Computed values

Task: estimate the r2SCAN result for BaNiRh2 (R-3m).
Answer: plasma frequency 2.83 eV, rms Fermi velocity 3.02 ×10⁵ m/s, resistivity times mean free path 21.8 ×10⁻¹⁶ Ω m², lowest plasma frequency 0.41 eV, highest plasma frequency 3.45 eV and resistivity times mean free path along best axis 14.6 ×10⁻¹⁶ Ω m²

Q: What does r2SCAN give for Ba6Ca7 (R-3m)?
A: The plasma frequency is 0.98 eV, the rms Fermi velocity is 1.76 ×10⁵ m/s, the resistivity times mean free path is 94.8 ×10⁻¹⁶ Ω m², the lowest plasma frequency is 0.76 eV, the highest plasma frequency is 1.08 eV and the resistivity times mean free path along best axis is 80.4 ×10⁻¹⁶ Ω m².

Task: estimate the r2SCAN result for CoNi2 (Immm).
Answer: plasma frequency 6.82 eV, rms Fermi velocity 5.02 ×10⁵ m/s, resistivity times mean free path 6.84 ×10⁻¹⁶ Ω m², lowest plasma frequency 6.41 eV, highest plasma frequency 7.52 eV and resistivity times mean free path along best axis 4.89 ×10⁻¹⁶ Ω m²

Task: estimate the r2SCAN result for Ca3Ag2Al7 (R-3m).
Answer: plasma frequency 4.72 eV, rms Fermi velocity 6.82 ×10⁵ m/s, resistivity times mean free path 16.1 ×10⁻¹⁶ Ω m², lowest plasma frequency 3.45 eV, highest plasma frequency 5.24 eV and resistivity times mean free path along best axis 13.5 ×10⁻¹⁶ Ω m²

Q: What does r2SCAN give for VRu6Si5 (Cmmm)?
A: The plasma frequency is 2.41 eV, the rms Fermi velocity is 5.17 ×10⁵ m/s, the resistivity times mean free path is 47.0 ×10⁻¹⁶ Ω m², the lowest plasma frequency is 1.65 eV, the highest plasma frequency is 2.88 eV and the resistivity times mean free path along best axis is 36.5 ×10⁻¹⁶ Ω m².

Task: estimate the r2SCAN result for Rh3PdB2 (C2/m).
Answer: plasma frequency 3.86 eV, rms Fermi velocity 3.42 ×10⁵ m/s, resistivity times mean free path 12.3 ×10⁻¹⁶ Ω m², lowest plasma frequency 3.49 eV, highest plasma frequency 4.18 eV and resistivity times mean free path along best axis 11.0 ×10⁻¹⁶ Ω m²

Task: estimate the r2SCAN+rVV10 result for Y8NTe3S3 (R-3m).
Answer: plasma frequency 2.19 eV, rms Fermi velocity 3.46 ×10⁵ m/s, resistivity times mean free path 38.8 ×10⁻¹⁶ Ω m², lowest plasma frequency 1.07 eV, highest plasma frequency 2.57 eV and resistivity times mean free path along best axis 28.5 ×10⁻¹⁶ Ω m²

Task: estimate the r2SCAN result for Nb4AlC2As (P-6m2).
Answer: plasma frequency 4.22 eV, rms Fermi velocity 5.16 ×10⁵ m/s, resistivity times mean free path 15.4 ×10⁻¹⁶ Ω m², lowest plasma frequency 2.15 eV, highest plasma frequency 4.93 eV and resistivity times mean free path along best axis 11.3 ×10⁻¹⁶ Ω m²

Task: estimate the r2SCAN result for Pd2PtBi (Pmma).
Answer: plasma frequency 2.82 eV, rms Fermi velocity 3.70 ×10⁵ m/s, resistivity times mean free path 25.2 ×10⁻¹⁶ Ω m², lowest plasma frequency 2.53 eV, highest plasma frequency 3.09 eV and resistivity times mean free path along best axis 22.5 ×10⁻¹⁶ Ω m²

Task: estimate the r2SCAN result for Y2IrB10 (Pbam).
Answer: plasma frequency 3.49 eV, rms Fermi velocity 5.73 ×10⁵ m/s, resistivity times mean free path 24.2 ×10⁻¹⁶ Ω m², lowest plasma frequency 2.96 eV, highest plasma frequency 4.30 eV and resistivity times mean free path along best axis 16.9 ×10⁻¹⁶ Ω m²

Q: What does r2SCAN give for Be4B (P4/nmm)?
A: The plasma frequency is 6.54 eV, the rms Fermi velocity is 12.1 ×10⁵ m/s, the resistivity times mean free path is 14.1 ×10⁻¹⁶ Ω m², the lowest plasma frequency is 4.43 eV, the highest plasma frequency is 7.36 eV and the resistivity times mean free path along best axis is 11.5 ×10⁻¹⁶ Ω m².

Q: What does r2SCAN give for TiPt5Al (P4/mmm)?
A: The plasma frequency is 4.02 eV, the rms Fermi velocity is 5.31 ×10⁵ m/s, the resistivity times mean free path is 18.6 ×10⁻¹⁶ Ω m², the lowest plasma frequency is 2.65 eV, the highest plasma frequency is 4.56 eV and the resistivity times mean free path along best axis is 14.9 ×10⁻¹⁶ Ω m².